First-principles data

Compound & Case & Functional & Remark & Result \\
\hline
interstitial O near the interface of amorphous HfO2 on amorphous InGaZn4O7 & 2.8 Å into the amorphous InGaZn4O7 from interface 1, bonded to 1 In + 1 O + 1 Zn at charge +1, bonded to 1 Ga + 3 Zn at charge -2 & HISS & one site in one model; the glass itself may hold the carrier; its depth differs with its charge; the same calculation in HSE06 missed its lab check & (0/-2) charge transition level above the VBM of amorphous InGaZn₄O₇ 2.53 eV \\
an O vacancy with added 2 H near the interface of amorphous Al2O3 on amorphous InGaZn4O7 & 0.4 Å into the amorphous Al2O3 from interface 2 & HISS & one site in one model; the passivant doesn't stay bonded at the defect; a nearby site is lower; a lower state of another sort isn't counted; includes a wider rearrangement of the stack; an unsure charge correction; the same calculation in HSE06 missed its lab check & (+4/+2) charge transition level above the VBM of amorphous InGaZn₄O₇ 3.34 eV \\